DFT results

Q: What does ωB97M-V//ωB97X-D3(BJ) give for gaseous Ni(CO)3(thf) (name: tricarbonyl(tetrahydrofuran)nickel)?
A: The Ni 3d character of the orbital vacated on vertical ionization is 78 %, the C 2p character of the orbital vacated on vertical ionization is 8 %, the O 2p character of the orbital vacated on vertical ionization is 8 % and the RMS radius of the orbital vacated by vertical ionization is 1.2 angstrom.